We ran TM on Cs2NaInBr3Cl3 (Fmm2) (remark: doubtful: the cell and its end members may not have kept one structure) and found that its energy of mixing from Cs2NaInCl6 and Cs2NaInBr6 in the Fm-3m structure is 5.714 meV/atom.
When Br2Cl4Cs2InNa (#139) is calculated with LDA (remark: doubtful: the cell and its end members may not have kept one structure), the energy of mixing from Cs2NaInCl6 and Cs2NaInBr6 in the Fm-3m structure is 6.775 meV/atom.